Calculated properties

crystal, symmetry, case, method, remark, ΔHf [eV per atom], measured
Ni2P, P-62m, -, MACE-MPA-0 (machine-learned potential), -, -0.5, formation enthalpy -44 kcal/mol (298 K)
SnAlY2Ge2, C2/m, -, PET-MAD-S 1.6 (machine-learned potential), -, -0.7, -
SnPbO2, P4mm, "atomically thin sheet, 1-layer-thick film", r²SCAN, doubtful: it includes the strain energy of another functional's geometry, -1.2, -
CdPbSSe, R3m, -, LDA, -, -0.5, -
Zn2SeTe, R3m, -, LDA, -, -0.5, -
PdCo, R-3m, -, MACE-MPA-0 (machine-learned potential), -, 0.1, -
GeSb2Se2Te2, R3m, -, rev-vdW-DF2, -, -0.2, -
Bi2Te2Se, R-3m, "atomically thin sheet, 1-layer-thick film", rev-vdW-DF2, doubtful: it includes the strain energy of another functional's geometry, -0.2, -
NaBiTiSnO6, R3, -, PBEsol, -, -2.1, -
BiCa2, I4/mmm, -, PET-OMat-S (machine-learned potential), -, -0.7, -
Mg4SSe3, P-6m2, -, revTPSS, doubtful: it includes the strain energy of another functional's geometry, -1.3, -
Ni2CoSi6, Immm, -, PBE, -, -0.4, -